According to DFT-HSE06, Mg2LaGdSc4Pt4 (space group C2/m) has a calculated energy band gap of 0.00 eV.